DFT results

r2SCAN meta-GGA run on Y2H4S (space group R-3m, No. 166) finished: n-type DOS effective mass = 1.8 m₀, NC (300 K) = 6.3e+19 cm⁻³, gap to the next-higher conduction band = 0.00 eV, hole effective mass = 0.16 m₀, density of states effective mass of holes = 0.25 m₀, effective valence band density of states (300 K) = 3.1e+18 cm⁻³